{"formula": "fluorinated monoclinic ZrO2(-111) surface at a F coverage of 18.0 nm⁻²", "case": "reaction Zr(C2H5)2* + F* + Zn(C2H5)2(g) → Zr(C2H5)3* + ZnF(C2H5)(g) at a top Zr atom (originally bonded to 6 F; already out on the surface, 6.4 Å from its lattice site), reconstructed surface, 1.33 nm² cell", "xc": "rev-vdW-DF2//r2SCAN+rVV10", "remark": "not checked against measurements; the last uptake includes an O atom's return to its site; the surface has many rebuilt forms, and lower ones may exist; the surface is metastable, as it has a lower form", "reaction energy of the ligand's uptake [eV]": 1.15}
{"formula": "ferroelectric Pca2_1 Hf0.5Zr0.5O2(001) film sandwiched between Ti-terminated TiN(111) electrodes under short-circuit conditions", "case": "8 cation planes thick, ordered alloy, rock-salt TiN strained to fit the film, abrupt single-domain model, polarization counted from cubic fluorite, with 1 O added for each outermost cation at its top interface, at the bottom electrode", "xc": "r2SCAN+rVV10", "remark": "this method missed its lab check; a band edge is near the Fermi level in r2SCAN+rVV10, so carriers may spill into the film; electrons in the film probably pin an interface's barrier; includes any change in the interface's bonding", "change in the electron barrier on polarization switching (pointing away from the electrode minus toward it) [eV]": 0.48}
{"formula": "α-quartz SiO2(0001) with 9.7 geminal silanols per nm²", "case": "etch step (*O)2SiF2 + HCl(g) + NH3(g) → (*O)SiClF2 + *OH + NH3(g) (HCl breaking the Si-O back bond, with NH3 as the proton's relay), 1.44 nm² cell", "xc": "HSE06-D3(BJ)//r2SCAN+rVV10 with a ωB97M-V cluster correction", "remark": "not checked against measurements; a proton is already shared or passed in the adsorbed state", "co-adsorption energy of both molecules before reaction (negative if bound) [eV]": -1.45}
{"formula": "the aqueous oxidation of the Si-Ge bond of Si(GeH3)(OH)F-GeH3 (a cluster model of SiGe) by H2O2", "case": "3 further explicit waters, etchant at 1 mol/L, multistep oxidation", "xc": "r2SCAN-D4/SMD//B3LYP-D4", "remark": "this method missed its lab check; the change with temperature is unreliable; ωB97M-V's barriers for Ge and SiGe are far above those from measured etch rates", "log10 of the Eyring rate per bond in s⁻¹ (80 °C, 1 mol/L of etchant)": 5.6}
{"formula": "the reaction RuOF4* → RuF4* + O* on Ru(0001) precovered with 23.6 B per nm²", "case": "1.02 nm² cell", "xc": "harmonic transition-state theory on optB88-vdW//rev-vdW-DF2", "remark": "the same calculation in rev-vdW-DF2 missed its lab check on clean surfaces' barriers; the layer has a lower arrangement that the search missed; the surface itself rearranges; the layer rearranges into a higher form than its reference, and a lower one may exist; the search may have missed a lower arrangement of the layer; may be too fast, as any rise to the separated fragments isn't counted; further bonds break past the saddle", "log10 of the reaction probability per collision from the gas (300 °C)": 0.0}
{"formula": "gas-phase protolysis MoH2Cp2 + CH3CH2OH → MoH(CH3CH2O)Cp2 + H2", "xc": "PW6B95-D3(BJ)//ωB97X-D3(BJ)", "remark": "the same calculation in ωB97M-V missed its lab check on transition metals' reaction enthalpies", "reaction enthalpy at 298 K [kJ/mol]": 22.5}
{"formula": "4H-SiC", "sg": "P63mc", "case": "B on Si's site next to vanadium (V, which isn't a vacancy) on Si's site, 4H polytype, charge -1, spin 1/2, on the hexagonal site of Si and the quasi-cubic site of Si, about C1 symmetry, nucleus: V with 4 C at 1.95 to 2.02 Å, part of the defect and with the most spin", "xc": "PBEsol on HSE06 geometries", "net spin on the atom (in its Voronoi cell) [electrons]": 0.902}
{"formula": "clean Cu(100)", "case": "C atom (bonded to H and 2 C, and to Cu of the surface; one of 3 alike) of intact adsorbed Ru(EtCp)2, at a coverage of 0.99/nm²", "xc": "RPBE ΔSCF on r2SCAN+rVV10 geometries", "remark": "not checked against measurements; partly dissociated, with a bond stretched by over 18%", "core-level C 1s binding-energy shift (relative to C bonded to H, 2 C and Ru in gaseous Ru(EtCp)2, a mean over 3 such atoms, after adding the adsorbate-free surface's work function) [eV]": -1.09}
{"formula": "amorphous GaZnO_x (Ga/Zn = 1/5)", "case": "Ga atom (bonded to 4 O at 1.84 to 1.86 Å), quenched sample no. 3, free of defects", "xc": "LAK on r2SCAN geometries", "remark": "such values missed their lab check; a learned potential made the glass", "quadrupole coupling C_Q of ⁷¹Ga [MHz]": 13.4}
{"formula": "amorphous form of InGaZnO4", "case": "Zn atom (bonded to 5 O; 3.39 Å from the defect) at an O vacancy (charge +2; the missing O was bonded to 4 Zn; nearest metals Zn at 2.3 Å, Zn at 2.4 Å, Zn at 2.4 Å, Zn at 3.3 Å and Zn at 3.4 Å)", "xc": "r2SCAN", "remark": "not checked against measurements; a learned potential made the glass; without the cell's charged background, about 0.2 eV higher per unit of positive charge; with the core hole its sign may differ", "initial-state Zn 1s binding-energy shift (relative to its element's mean in the defect-free film) [eV]": -0.08, "initial-state Zn 1s binding-energy shift (relative to the same atom without the defect) [eV]": 0.06}
{"formula": "the gas-phase protolysis Sc(N(CH3)2)3 + HBr → Sc(N(CH3)2)2Br + HN(CH3)2", "xc": "ωB97M-V//ωB97X-D3(BJ)", "remark": "this method missed its lab check on transition metals' reaction enthalpies", "reaction enthalpy at 298 K [kJ/mol]": -132.3, "Gibbs energy of reaction at 100 °C and 1 bar [kJ/mol]": -142.5, "Gibbs energy of reaction at 200 °C and 1 bar [kJ/mol]": -145.4, "Gibbs energy of reaction at 300 °C and 1 bar [kJ/mol]": -148.1, "Gibbs energy of reaction at 400 °C and 1 bar [kJ/mol]": -150.6}
{"formula": "amorphous In-Ga-Zn oxide (In:Ga:Zn = 1:3:2)", "case": "Ga atom (bonded to 5 O; 3.92 Å from the defect) at an O vacancy with one H 3.6 Å away (charge -1; as H on metal; the missing O was bonded to 1 Ga and 3 Zn; the metals nearest to the vacant site are Zn at 1.2 Å, Ga at 1.6 Å, Zn at 2.4 Å, Ga at 3.0 Å and Ga at 3.5 Å)", "xc": "LAK on r2SCAN geometries", "remark": "such values missed their lab check; a learned potential made the glass; metals trap two of the electrons, and in HSE06 such forms are almost never as stable as charge +1", "quadrupole coupling C_Q of ⁷¹Ga [MHz]": -11.8}
{"formula": "clean Re(0001)", "case": "ordered monolayer of the thiol C10H5F17S (R-SH → RS* + ½ H2, R = 1H,1H,2H,2H-perfluorodecyl), molecular coverage 3.05 nm⁻², 1 per periodic cell", "xc": "optB88-vdW on rev-vdW-DF2 geometries", "remark": "not checked against measurements", "reaction energy per molecule (from the uncoated surface and the gas, negative if favourable) [eV]": -3.09}
{"formula": "YAG (Y3Al5O12)", "sg": "Ia-3d", "case": "Ca on Al's site, on the 16a site with 6 O neighbours at a mean 1.92 Å, with the pure elements as reservoirs", "xc": "r2SCAN with HSE06 band edges", "remark": "not converged with the cell's size; not checked against measurements", "formation energy with Fermi level in mid gap [eV]": 2.27, "most stable charge with Fermi level in mid gap [e]": -1}
{"formula": "O-covered (7.7 per nm²) rearranged C54-TiSi2(001), starting from the bare surface", "case": "1.57 nm² supercell", "xc": "r2SCAN+rVV10", "remark": "a rebuilt layer, which a real surface needn't reach; from a provisional projection", "mean ICOHP of the intact back bonds to Ti before the modification (lifted surface Si bonded to 4 O of the added atoms) [eV]": -2.45, "mean ICOHP of the intact back bonds to Ti after the modification (lifted surface Si bonded to 4 O of the added atoms) [eV]": -0.45}
{"formula": "Si3N4 (amorphous, surface NH2: 4.3 nm⁻², surface NH: 4.3 nm⁻²)", "case": "etch step (*N)SiF3 + HCl(g) → *NH + SiClF3(g) (HCl breaking the last Si-N back bond; once the site has reacted with 2 HF), initial d(Si-F) = 1.58, 1.58, 1.58 Å and d(Si-N) = 1.67 Å at the reacting Si, 1.67 Å bond broken, cell area 1.16 nm²", "xc": "transition-state theory on HSE06-D3(BJ)//r2SCAN+rVV10", "remark": "r2SCAN+rVV10 missed its lab check on barriers; a higher saddle may lie on the way; a proton is already shared or passed in the adsorbed state; its edge-sharing tetrahedra may be unusually reactive; one patch of a glass that a learned potential made; one site of one small amorphous model; the surface is metastable, as it has a lower form", "log10 of the rate constant of crossing the barrier in s⁻¹ (from the adsorbed state, 25 °C)": -12.2, "log10 of the rate constant of crossing the barrier in s⁻¹ (from the adsorbed state, 250 °C)": -1.7, "log10 of the rate constant of crossing the barrier in s⁻¹ (from the adsorbed state, 600 °C)": 4.0}
{"formula": "O vacancy near the monoclinic-HfO2(001)/amorphous-SiO2 interface", "case": "0.7 Å from interface 1 in m-HfO2", "xc": "HISS", "remark": "one site in one model; the defect moves or rebonds away from this site; its rebonding leaves an atom further out short of a bond; the same calculation in HSE06 missed its lab check", "transition level above valence band of monoclinic HfO2 (+2/0) [eV]": 5.31, "transition level above valence band of monoclinic HfO2 (0/-1) [eV]": 5.65, "transition level above valence band of monoclinic HfO2 (-1/-2) [eV]": 5.89}
{"formula": "ligand-exchange intermediate for NbF5(g) + In(CH3)3(g) → Nb(CH3)F4(g) + In(CH3)2F(g)", "case": "spin multiplicity 1, containing both the breaking and the forming bonds", "xc": "PW6B95-D3(BJ)//ωB97X-D3(BJ)", "remark": "not checked against measurements", "enthalpy at 298 K relative to the separated reactants [kJ/mol]": -59.1}
{"formula": "Ta2Si", "sg": "I4/mcm, No. 140", "xc": "r2SCAN", "bulk density of states at the Fermi level [states/(eV atom)]": 0.480}
{"formula": "amorphous GaZnO_x (Ga/Zn = 2/1)", "case": "O atom (neighbours Ga at 1.85 Å (which has 4 O), Zn at 1.87 Å (4 O), Zn at 1.95 Å (4 O); 3.83 Å from the defect) at an O vacancy with one H 4.1 Å away (charge -1; as H on metal; the missing O was bonded to 2 Ga and 1 Zn; the metals nearest to the vacant site are Zn at 1.3 Å, Ga at 1.4 Å, Ga at 2.5 Å, Ga at 3.3 Å and Ga at 3.7 Å)", "xc": "r2SCAN ΔSCF", "remark": "not checked against measurements; a learned potential made the glass; metals trap two of the electrons; includes a lasting rearrangement of the glass; without the cell's charged background, about 0.2 eV higher per unit of positive charge", "core-level O 1s binding-energy shift (relative to its element's mean in the defect-free film) [eV]": -0.86}
{"formula": "amorphous GaZnO_x (Ga/Zn = 1/2)", "case": "Zn atom (bonded to 5 O at 1.98 to 2.26 Å), quenched sample no. 4, free of defects", "xc": "r2SCAN with semicore states", "remark": "such values missed their lab check; a learned potential made the glass", "quadrupole coupling C_Q of ⁶⁷Zn [MHz]": 11.6}
{"formula": "periclase (MgO)", "case": "vacancy–F complex (V_{Mg}–F_{O}), charge +2, spin 3/2, about C2v symmetry, nucleus: O with 5 Mg at 2.14 to 2.25 Å, with the most spin, mean of 2 alike", "xc": "PBEsol on HSE06 geometries", "remark": "HSE06, which gave the structure, may spread the hole too far", "isotropic ¹⁷O hyperfine coupling a [MHz]": -7.49, "axial ¹⁷O hyperfine coupling b (A∥ = a + 2b) [MHz]": -21.5, "quadrupole coupling eQVzz/h of ¹⁷O [MHz]": -7.45, "net spin on the atom (in its Voronoi cell) [electrons]": 0.482}
{"formula": "reaction Co(tmeda)Cl2* → Co(tmeda)Cl* + Cl* on Si-terminated CoSi2(111) precovered with 5.4 CH3 per nm²", "case": "1.49 nm² cell, tmeda: tetramethylethylenediamine", "xc": "RPBE//rev-vdW-DF2", "remark": "the surface itself rearranges; the barrier may be too low, as DFT didn't follow the whole path; the clean surface was searched harder than the layer; the top lies below the separated reactants or products", "energy of the transition state less that on the clean surface, both relative to the gas [eV]": 0.22}
{"formula": "Cl-terminated Si(100)-(2×1), one Cl per dimer atom", "case": "etch step Cl(g) → Cl (on its neighbour Si), with the surface's Si-Si parted (the first reaction of Cl• near the C-Si back bond of (*Si)2CCl2; once the site has reacted with 1 Cl2; C in place of the reacting Si atom), 1.18 nm² supercell", "xc": "HSE06-D3(BJ)//r2SCAN+rVV10", "remark": "this method missed its lab check on barriers; a lower path may exist; a structure isn't fully relaxed; another bond may react more easily; includes the strain of a crowded layer; its electronic state is in doubt; semilocal DFT tends to lower or remove radicals' barriers; the etchant has already bound at the start; the path was followed in a higher electronic state; the saddle may be that of another motion", "activation barrier (from an intermediate) [eV]": 0.33, "overall barrier (largest rise from any state to a later one) [eV]": 0.33}
{"formula": "amorphous indium gallium zinc oxide with an atomic ratio of In:Ga:Zn = 1:1:2", "case": "O atom (bonded to 1 In, 1 Ga and 2 Zn; 2.82 Å from the defect) at an O vacancy holding one H (charge +1; as H on metal; the missing O was bonded to 2 In and 2 Zn; nearest metals Zn at 1.7 Å, In at 2.2 Å, In at 2.5 Å, Zn at 2.7 Å and Ga at 3.2 Å)", "xc": "r2SCAN", "remark": "such values missed their lab check; a learned potential made the glass", "quadrupole coupling C_Q of ¹⁷O [MHz]": -1.85, "field-gradient asymmetry η": 0.83}
{"formula": "(111)-oriented β-PbF2 surface", "case": "reaction Pb* + 2 F* + 2 HI(g) → Pb vacancy + PbI2(g) + 2 HF(g) at a top Pb atom (originally bonded to 7 F), 1.35 nm² supercell", "xc": "r2SCAN+rVV10", "remark": "this method missed its lab check on which materials etch; may include a rearrangement of the surface; the vacancy's form may be peculiar to r2SCAN+rVV10", "overall reaction energy per atom removed [eV]": 1.44}
{"formula": "monoclinic ZrO2", "sg": "P21/c", "case": "Sn on Zr's site, net spin 1 μB at charge +1 and 0 μB at charge 0", "xc": "DD-r2SCAN", "remark": "such values missed their lab check", "vertical emission energy if radiative (electron capture at charge +1) [eV]": 4.02}
{"formula": "amorphous In-Ga oxide (In:Ga = 2:1)", "case": "O atom (bonded to 4 In; to 3 In without the defect; 1.98 Å from the defect) at interstitial H (charge -1; as a hydroxyl; nearest metals Ga at 2.4 Å, In at 2.5 Å, In at 2.7 Å, In at 2.9 Å and In at 3.0 Å)", "xc": "HSE06 on r2SCAN geometries", "remark": "such values missed their lab check; a learned potential made the glass; the structure isn't a minimum in HSE06; it may ionize in a larger cell; metals trap two of the electrons, and in HSE06 such forms are almost never as stable as charge +1", "quadrupole coupling C_Q of ¹⁷O [MHz]": 3.58}
{"formula": "reaction Ir(C2H4)2(acac)* + O* → Ir(CH3C(O)CC(CH3)O)(C2H4)2* + OH* on Ir(111) precovered with 7.4 O per nm²", "case": "1.61 nm² cell, acac: acetylacetonate", "xc": "harmonic transition-state theory on optB88-vdW//rev-vdW-DF2", "remark": "the same calculation in rev-vdW-DF2 missed its lab check on clean surfaces' barriers; may be too fast, as any rise to the separated fragments isn't counted", "log10 of the forward rate constant in s⁻¹ (200 °C, per site at unit coverages)": -0.1, "log10 of the forward rate constant in s⁻¹ (300 °C, per site at unit coverages)": 2.2, "log10 of the forward rate constant in s⁻¹ (400 °C, per site at unit coverages)": 3.9}
{"formula": "gaseous GaMe(nBu)", "case": "name: butyl(methyl)gallium", "xc": "G0W0@ωB97X-D3(BJ)//ωB97X-D3(BJ)", "remark": "not checked against measurements", "binding energy of occupied level 7 (counted from the highest, with levels of like energy grouped) [eV]": 13.2, "binding energy of occupied level 8 (counted from the highest, with levels of like energy grouped) [eV]": 13.7, "binding energy of occupied level 9 (counted from the highest, with levels of like energy grouped) [eV]": 14.6, "binding energy of occupied level 10 (counted from the highest, with levels of like energy grouped) [eV]": 15.8, "binding energy of occupied level 11 (counted from the highest, with levels of like energy grouped) [eV]": 18.9, "binding energy of occupied level 12 (counted from the highest, with levels of like energy grouped) [eV]": 20.8}
{"formula": "antipolar orthorhombic (Pbca) ZrO2 with La on 6.25% of the cation sites and compensating vacancies on 1.56% of the O sites", "case": "clamped to the polar phase's (001) plane at +2% biaxial strain, in its own lowest orientation, one quasi-random Zr30La2O63 cell", "xc": "PBEsol", "remark": "not checked against measurements", "energy relative to the polar Pca21 film [meV per formula unit]": -12.2}
{"formula": "amorphous indium gallium zinc oxide with an atomic ratio of In:Ga:Zn = 4:2:3", "case": "Zn atom (bonded to 4 O; to 5 O without the defect; 2.33 Å from the defect) at an O vacancy with one H 3.7 Å away (charge -1; as H on metal; the missing O was bonded to 1 In, 1 Ga and 2 Zn; the metals nearest to the vacant site are Zn at 1.6 Å, In at 2.0 Å, In at 2.2 Å, Zn at 2.3 Å and Ga at 3.0 Å)", "xc": "LAK on r2SCAN geometries", "remark": "such values missed their lab check; a learned potential made the glass; it may ionize in a larger cell; metals trap two of the electrons, and in HSE06 such forms are almost never as stable as charge +1", "quadrupole coupling C_Q of ⁶⁷Zn [MHz]": 16.2}